Computed values

crystal & space group & method & remark & enthalpy of mixing ΔH_mix from the Imm2 end members AlB3N2P2 and AlB3N2As2 [meV per atom] \\
\hline
AlB3N2AsP & Cm & DFT (PBE) & doubtful: the cell and its end members may not have kept one structure & 3.887 \\